VW2S3Se3 (space group Cm, #8), biaxial ε∥ = +1.5%, (100) plane by r²SCAN+D3(BJ) → a 15.45 angstrom, lattice parameter b 3.292 angstrom, cell length c 7.458 angstrom, theoretical density 7.144 g/cm3, ⟨dNN⟩ 2.421 angstrom, minimum distance from W to its nearest neighbors 2.372 angstrom
VAuS2 (space group R-3m, #166), at p = 15 GPa by r²SCAN → a 3.051 angstrom, cell length c 22.46 angstrom, theoretical density 8.587 g/cm3, ⟨dNN⟩ 2.284 angstrom, minimum distance from V to its nearest neighbors 2.280 angstrom, largest V–ligand distance in the first coordination shell 2.280 angstrom